Relaxed structures from a DFT study of an extra Cl atom in amorphous Ta2N

They can include metastable forms, forms that only their symmetry keeps from distorting, and reference structures, such as a clean host or a free molecule. Many lattices were held, and may come from another functional. Learned potentials proposed many of the starting structures, and made any amorphous part.

A cell of the glass with one added Cl atom (1 Cl, 36 N and 72 Ta atoms), relaxed in r2SCAN:
109
Lattice="11.782 -0.0307 0.1631 -0.0304 11.4613 0.0412 0.1618 0.0413 11.2557" pbc="T T T"
Ta 4.793 3.19 0.148
Ta 1.911 2.349 0.328
Ta 5.466 0.29 0.4
Ta 10.7 2.211 0.364
Ta 1.942 6.999 0.417
Ta 3.453 9.389 0.578
Ta 0.361 4.592 0.676
Ta 6.38 8.996 0.805
Ta 9.282 9.446 0.933
Ta 7.579 2.489 1.03
N 6.232 6.637 0.96
Ta 10.887 7.226 1.374
Ta 0.665 11.258 1.587
N 5.603 1.996 1.668
Ta 3.054 4.736 1.699
Ta 9.463 4.691 1.898
Ta 9.159 0.526 2.229
Ta 3.358 0.804 2.214
Ta 4.46 7.278 2.172
N 6.293 10.574 2.173
N 11.065 1.344 2.292
N 2.841 2.777 2.293
Ta 7.797 7.029 2.29
N 2.489 10.381 2.432
N 2.494 6.587 2.508
N 9.587 8.237 2.639
Ta 5.773 5.016 2.678
N 11.217 4.109 2.824
Ta 1.738 8.524 2.807
Ta 0.848 2.707 2.887
Ta 0.602 5.834 3.213
Ta 6.179 0.909 3.305
Ta 4.599 9.879 3.296
Ta 7.739 9.782 3.488
Ta 10.927 9.484 3.603
N 8.804 5.211 3.773
Ta 7.616 3.427 4.018
N 9.472 10.869 4.105
Ta 3.608 3.191 4.186
Ta 11.126 0.793 4.317
N 5.62 3.352 4.271
Ta 9.949 6.919 4.327
N 7.9 7.739 4.399
Ta 1.604 10.686 4.423
Ta 3.169 6.255 4.47
Ta 5.831 7.673 4.597
Ta 10.281 3.9 4.768
Ta 3.964 0.575 5.052
Ta 8.486 0.947 5.149
N 0.076 2.56 5.106
N 11.416 5.759 5.332
N 10.46 8.585 5.488
Ta 7.88 5.828 5.566
Ta 1.149 4.335 5.757
N 3.289 4.584 5.803
Ta 5.429 4.94 5.801
Ta 0.665 7.762 5.767
N 4.446 7.041 5.991
Ta 3.451 9.019 5.955
Ta 6.211 10.468 6.025
Ta 1.513 1.436 6.149
Ta 5.935 1.971 6.131
Ta 8.435 8.454 6.428
N 8.324 10.553 6.435
N 2.544 10.979 6.385
Ta 10.491 10.469 6.49
Ta 8.113 3.414 6.941
Ta 10.69 2.187 7.118
Ta 10.521 5.533 7.288
Ta 3.635 3.202 7.386
Ta 3.089 6.134 7.359
N 2.037 8.11 7.411
N 11.825 0.314 7.467
Ta 5.783 7.654 7.559
N 4.805 9.522 7.706
Ta 1.213 10.093 7.74
Ta 4.086 0.026 7.778
N 6.181 0.351 7.856
Ta 8.291 0.544 7.87
N 7.669 8.208 8.313
Ta 8.071 6.137 8.471
Cl 2.268 1.641 8.558
Ta 5.553 4.925 8.667
Ta 0.449 4.14 8.816
Ta 0.711 7.179 8.816
N 7.388 4.045 8.982
Ta 6.23 2.107 9.148
N 11.133 2.411 9.249
Ta 3.277 8.682 9.164
Ta 9.478 8.829 9.252
Ta 11.202 0.334 9.419
N 4.413 3.324 9.357
Ta 9.097 2.913 9.471
Ta 6.187 10.262 9.491
Ta 2.91 4.878 9.912
N 0.938 5.724 10.26
Ta 10.115 5.804 10.28
N 5.193 8.618 10.315
Ta 2.572 11.332 10.29
N 10.873 7.675 10.398
Ta 8.546 0.236 10.615
N 7.959 9.59 10.621
N 10.391 10.323 10.599
Ta 4.881 6.63 10.722
Ta 0.486 9.264 10.739
N 0.684 0.932 10.94
Ta 7.315 4.996 11.031
N 3.827 1.346 11.298
N 9.221 3.928 11.306

A cell of the glass with one added Cl atom (1 Cl, 36 N and 72 Ta atoms), relaxed in r2SCAN:
109
Lattice="11.5272 -0.1312 -0.1711 -0.134 11.6302 0.1434 -0.1839 0.1497 11.1985" pbc="T T T"
N 4.261 2.106 0.032
N 0.566 0.116 0.196
Ta 11.056 6.899 0.171
Ta 1.792 1.95 0.299
Ta 6.724 7.916 0.409
N 8.591 3.74 0.615
Ta 10.693 3.968 0.566
Ta 4.403 6.301 0.553
N 5.166 4.408 0.771
N 8.942 7.64 0.756
Ta 2.23 8.315 0.754
Ta 1.814 5.044 0.943
Ta 4.713 10.097 0.938
Ta 5.824 1.101 1.004
N 0.216 8.772 1.213
Ta 10.724 1.151 1.253
N 2.71 10.357 1.545
Ta 8.594 5.718 1.614
Ta 3.795 3.238 1.799
N 4.11 7.966 1.798
Ta 8.341 11.394 1.877
Ta 0.677 10.666 2.06
Ta 8.158 2.608 2.327
N 10.496 3.181 2.456
Ta 8.398 8.655 2.59
Ta 5.974 4.799 2.717
Ta 3.15 0.421 2.778
N 7.036 0.91 2.787
N 2.258 4.305 2.902
Ta 3.27 6.201 3.014
Ta 0.953 2.581 3.118
Ta 0.558 7.907 3.129
Ta 0.235 5.219 3.2
Ta 5.875 7.758 3.21
Ta 3.271 9.156 3.32
Ta 6.111 10.592 3.302
N 11.21 9.821 3.449
N 8.02 4.514 3.455
Ta 5.417 1.918 3.67
Ta 10.537 0.139 4.01
N 8.512 10.52 4.017
Ta 9.747 3.461 4.436
Ta 8.164 6.413 4.473
N 3.739 1.332 4.711
Ta 3.228 3.684 4.676
Ta 10.019 8.959 4.842
N 11.371 1.983 4.857
Ta 7.696 0.789 4.953
Ta 1.254 10.083 5.038
Ta 6.787 3.685 5.316
Ta 4.977 5.856 5.328
Ta 2.335 6.942 5.251
N 6.246 7.522 5.343
N 0.489 8.148 5.332
Ta 4.274 10.935 5.25
Ta 1.766 1.186 5.408
Ta 10.916 6.237 5.427
N 3.062 9.098 5.603
Ta 7.287 9.304 5.666
N 8.42 2.562 6.028
N 4.715 4.021 6.257
Ta 0.483 3.857 6.431
N 2.468 2.885 6.548
Ta 4.576 1.877 6.579
N 9.274 9.711 6.57
Ta 10.117 1.591 6.674
Ta 9.08 4.682 6.831
N 1.136 5.949 6.76
Ta 4.646 8.353 6.771
Ta 7.1 6.549 7.123
Ta 11.195 10.608 7.069
Ta 2.857 4.833 7.44
Ta 1.466 8.172 7.375
Ta 9.406 7.88 7.515
Ta 5.75 11.076 7.518
Ta 2.648 10.839 7.627
Ta 7.318 1.878 7.781
Ta 8.539 10.936 7.994
N 0.121 2.39 8.075
Ta 5.725 4.071 8.149
N 3.259 7.388 8.232
Ta 2.153 1.749 8.327
Ta 11.316 5.98 8.297
N 9.148 1.341 8.622
Ta 6.792 8.894 8.816
N 1.036 11.416 8.832
N 6.884 5.564 9.009
Ta 4.965 6.534 9.108
Cl 9.456 4.348 9.176
N 10.235 10.367 9.188
Ta 11.047 0.732 9.362
Ta 4.505 1.149 9.515
N 6.85 2.935 9.53
Ta 0.674 3.764 9.533
N 10.19 7.573 9.473
Ta 3.766 9.083 9.529
Ta 0.377 9.192 9.511
Ta 2.088 6.603 9.822
Ta 8.205 6.844 9.913
Ta 3.576 4.046 10.193
Ta 6.665 11.242 10.39
N 5.585 9.501 10.529
Ta 8.379 2.074 10.553
N 10.854 2.413 10.631
N 0.224 5.539 10.569
Ta 2.174 11.181 10.679
Ta 9.062 9.63 10.757
Ta 6.625 4.602 10.891
N 8.934 0.044 10.963

A cell of the glass with one added Cl atom (1 Cl, 36 N and 72 Ta atoms), relaxed in r2SCAN:
109
Lattice="11.5952 0.0112 0.1437 0.0127 11.5735 0.2392 0.1393 0.2396 11.2834" pbc="T T T"
Ta 4.671 2.842 0.278
Ta 6.458 5.426 0.436
N 1.501 6.346 0.368
Ta 3.484 10.489 0.406
Ta 11.141 7.28 0.567
Ta 0.713 10.283 0.648
Ta 6.295 9.987 0.825
N 6.459 1.78 0.918
Ta 3.513 5.665 0.862
Ta 9.388 9.783 0.981
N 9.266 7.6 1.279
Ta 2.329 1.358 1.412
Ta 1.089 4.16 1.415
N 10.738 5.11 1.533
N 5.074 4.42 1.655
Ta 7.973 0.575 1.928
Ta 8.617 5.392 2.025
Ta 1.815 7.67 1.981
Ta 7.383 7.81 1.979
N 4.68 10.235 2.163
Ta 4.962 0.708 2.295
Ta 9.999 2.994 2.261
Ta 4.403 8.068 2.489
N 7.919 9.959 2.5
Ta 6.743 3.135 2.562
Ta 11.407 0.475 2.777
Ta 3.706 3.365 2.955
Ta 2.702 10.336 3.097
Ta 11.502 9.125 3.205
Ta 5.713 5.667 3.288
N 8.286 2.148 3.465
Ta 10.968 5.891 3.518
N 6.286 7.657 3.73
Ta 6.19 9.813 3.754
Ta 2.101 5.473 3.902
N 0.844 7.316 3.912
N 9.862 7.968 3.939
N 5.399 3.853 4.244
Ta 2.59 1.186 4.312
Ta 9.081 9.938 4.296
Ta 0.364 3.066 4.423
N 4.146 9.154 4.427
N 2.516 3.371 4.644
Ta 8.683 3.987 4.579
Ta 9.474 1.129 4.726
Ta 8.245 6.943 4.713
Ta 2.348 8.116 5.048
N 0.392 5.081 5.095
Ta 0.256 10.831 5.186
Ta 5.289 7.692 5.544
Ta 5.455 2.377 5.601
Ta 4.229 5.082 5.724
Ta 11.007 7.938 5.707
N 10.263 2.753 5.787
Ta 4.755 10.946 5.849
N 8.384 11.275 5.879
N 3.776 1.288 6.006
Cl 2.37 10.439 6.202
N 7.303 2.868 6.439
Ta 10.306 5.324 6.467
Ta 7.139 9.693 6.503
Ta 2.588 3.036 6.697
Ta 6.909 5.131 6.66
Ta 1.538 5.796 6.817
Ta 11.523 1.402 7.102
N 5.112 9.073 7.144
N 5.206 6.336 7.241
Ta 7.255 0.635 7.332
Ta 9.808 10.644 7.324
Ta 9.113 3.058 7.624
Ta 9.015 7.906 7.557
Ta 0.966 8.927 7.596
N 9.443 1.029 7.791
Ta 3.567 7.629 7.932
Ta 4.169 1.109 8.043
N 0.171 10.906 8.022
N 1.831 1.694 8.131
Ta 6.507 7.679 8.371
Ta 6.28 3.007 8.46
Ta 0.388 3.603 8.477
N 1.522 7.112 8.534
N 10.147 4.669 8.604
N 2.763 9.464 8.643
Ta 11.062 6.657 8.851
Ta 4.842 10.149 8.958
Ta 8.167 5.28 9.056
Ta 5.006 5.431 9.219
Ta 1.871 11.279 9.205
Ta 7.813 9.99 9.477
N 4.697 2.097 9.735
Ta 9.265 0.825 9.837
Ta 10.778 9.567 9.761
Ta 1.955 5.524 9.861
Ta 2.601 2.592 9.97
N 3.662 6.935 10.039
Ta 6.273 0.804 10.248
N 6.457 4.234 10.18
Ta 2.248 8.473 10.405
N 3.592 4.424 10.472
N 0.828 3.683 10.616
Ta 8.7 7.57 10.562
N 1.923 0.698 10.815
Ta 10.532 4.719 10.837
Ta 5.374 7.979 10.815
N 10.796 11.358 11.028
Ta 8.102 3.15 11.142
N 8.572 5.359 11.144
N 8.039 11.321 11.335
Ta 11.451 1.778 11.41
